Computed values

C8H10CuN8O6 (P-1) by r2SCAN+rVV10 shifted to the HSE06 gap => refractive index at 589 nm (at 50° from a) 1.65, refractive index at 589 nm (at 22° from c) 1.79, refractive index at 589 nm (at 30° from b) 1.92
monoclinic BiGa2Al(BO3)4 (C2) by r²SCAN => bulk modulus 194 GPa
trigonal CsTmMnBr6 (P312) by r2SCAN+U+rVV10 shifted to the HSE06 gap (remark: 4f levels left out) => onset of direct absorption at 1 per μm 5.16 eV, calculated onset above band gap 0.22 eV, onset of direct absorption at 10 per μm 5.71 eV, direct absorption at 589 nm 0.00 per μm, efficiency of an ideal solar cell 0.5 μm thick by direct absorption 0.0 %
tetragonal Nb5VMn4 (P4/mmm) by r²SCAN => electrons per atom (filled shells, Nb 4d) 4.3, band centre from the Fermi level (filled shells, Nb 4d) -2.59 eV, electrons per atom (filled shells, V 3d) 3.9, band centre from the Fermi level (filled shells, V 3d) -1.53 eV, electrons per atom (filled shells, Mn 3d) 5.9, band centre from the Fermi level (filled shells, Mn 3d) -1.87 eV
hexagonal NaBaAs (P-62m) by r2SCAN+rVV10 => nearest neighbours (Na–As) 3.08 Å, nearest neighbours (Ba–As) 3.35 Å
tetragonal Rb4OBr2 (I4/mmm) by GW (G₀W₀@r2SCAN) => calculated least direct gap 2.56 eV, quasiparticle weight at valence top 0.73, quasiparticle weight at conduction bottom 0.86, calculated band gap with spin-orbit coupling 2.55 eV, calculated least direct gap with spin-orbit coupling 2.55 eV
triclinic Li2AgMnBr6 (P1) by r2SCAN+U+rVV10 => states at the Fermi level 0.19 per eV per atom
monoclinic BeIn2Br4 (P21/m) by r2SCAN+rVV10 shifted to the HSE06 gap => refractive index at 589 nm (along b) 2.27, refractive index at 589 nm (nearly perpendicular to the bc plane) 2.30, refractive index at 589 nm (at 5° from c) 2.32
Pm6NiSi2S14 (P3) by r²SCAN => electrons per atom (filled shells, Pm 5d) 1.8, electrons per atom (filled shells, Ni 3d) 8.5, band centre from the valence band top (filled shells, Ni 3d) -2.12 eV, electrons per atom (filled shells, Si 3p) 2.2, electrons per atom (filled shells, S 3p) 4.7, band centre from the valence band top (filled shells, S 3p) -2.41 eV
orthorhombic Sc12Co5Te (Immm) by r²SCAN => nearest neighbours (Co–Co) 2.16 Å, nearest neighbours (Sc–Co) 2.41 Å, nearest neighbours (Sc–Te) 3.10 Å
monoclinic CsLiCl2F8 (C2/m) by r²SCAN => electron density of states mass 8.6 m_e, effective density of conduction states at 300 K 6.3e+20 per cm³, distance to the next conduction band 0.02 eV, hole mass 11 m_e, hole density of states mass 8.8 m_e, effective density of valence states at 300 K 6.6e+20 per cm³
tetragonal VNi7As2 (I4/mmm) by r2SCAN + SOC => magnetic anisotropy constant 0.13 MJ/m³, magnetic anisotropy energy 0.096 meV per magnetic atom
C18H14N4OS (P21) by r2SCAN+rVV10 => distance to the next valence band 0.00 eV
monoclinic Ti4Rh2Zn3 (C2/m) by r²SCAN => formation energy -0.4 eV/atom
monoclinic Ca2ZnGe (P21/m) by r²SCAN => mean Bader charge (Ca) 1.35 e, mean Bader charge (Zn) -0.88 e, mean Bader charge (Ge) -1.82 e
rhombohedral ZnNiF6 (R-3) by r2SCAN+U => mean Bader basin volume (Zn) 8.2 Å³, mean Bader basin volume (Ni) 6.1 Å³, mean Bader basin volume (F) 12.4 Å³